First-principles data

## Ag2HgSiSeS3 (space group #8)
r²SCAN results
energy of formation: -0.39 eV per atom

## Yb2MgSi2 (space group #127)
r²SCAN results
energy of formation: -0.60 eV per atom

## LiInRh4O8 (space group #216)
r²SCAN results
energy of formation: -1.21 eV per atom

## ordered Mg0.75Hg0.25Se (space group #215)
r2SCAN+rVV10 results
energy of formation: -1.14 eV per atom

## In2CrSbO8 (space group #65)
r2SCAN+U results
energy of formation: -1.73 eV per atom

## La3GeS6 (space group Cmc21)
r2SCAN+rVV10 results
energy of formation: -1.93 eV per atom

## Ce7Ir3 (space group #186)
r²SCAN results
energy of formation: -0.57 eV per atom

## NiSn(BO3)2 (space group R-3)
r2SCAN+U results
energy of formation: -2.20 eV per atom

## Sr2FeNbO6 (strontium iron niobate) (space group #14)
r2SCAN+U results
energy of formation: -2.95 eV per atom

## CaZr(BO3)2 (calcium zirconium borate) (space group #148)
r²SCAN results
energy of formation: -3.17 eV per atom

## Sc3TiO6 (space group #2)
r2SCAN+U results
energy of formation: -3.74 eV per atom

## LiZn(CO3)(OH) (space group Pmn21)
r²SCAN results
energy of formation: -1.66 eV per atom

## FeTiTaO6 (space group #102)
r2SCAN+U results
energy of formation: -2.81 eV per atom

## Zn3Te2Se (space group #9)
r2SCAN+rVV10 results
energy of formation: -0.62 eV per atom

## ordered Ga0.5Al1.5O3 (space group #2)
r²SCAN results
energy of formation: -2.99 eV per atom

## MnPO4·H2O (space group C2/c)
r2SCAN+U results
energy of formation: -1.96 eV per atom

## In2ZrBr6 (space group #128)
r2SCAN+rVV10 results
energy of formation: -1.24 eV per atom

## GdMoO4 (space group #141)
r2SCAN+U results
energy of formation: -2.74 eV per atom

## Na5Sm4Si4O16F (space group #82)
r²SCAN results
energy of formation: -3.17 eV per atom

## YCuZnP2 (space group #156)
r²SCAN results
energy of formation: -0.91 eV per atom

## CaCu4P2 (space group #136)
r²SCAN results
energy of formation: -0.51 eV per atom

## LiYbO2 (lithium ytterbium oxide) (space group #141)
r²SCAN results
energy of formation: -2.91 eV per atom

## Cu2MgSiTe4 (space group #121)
r2SCAN+rVV10 results
energy of formation: -0.32 eV per atom

## BaFe2OS2 (space group #59)
r²SCAN results
energy of formation: -1.50 eV per atom

## Ta4CN (space group C2/m)
r²SCAN results
energy of formation: -0.83 eV per atom

## NdNbO4 (neodymium niobate) (space group #15)
r²SCAN results
energy of formation: -3.40 eV per atom

## chalcopyrite BeSnAs2
r²SCAN results
energy of formation: -0.25 eV per atom

## Ca2ZnAsP (space group Cmc21)
r²SCAN results
energy of formation: -1.16 eV per atom

## C4H4Li2O6 (space group Cc)
r2SCAN+rVV10 results
energy of formation: -1.18 eV per atom

## Sr2PO3N (space group #62)
r²SCAN results
energy of formation: -2.64 eV per atom

## TiP-type zirconium monoarsenide (space group #194)
r²SCAN results
energy of formation: -1.33 eV per atom

## LaAsTe (space group #62)
r2SCAN+rVV10 results
energy of formation: -1.52 eV per atom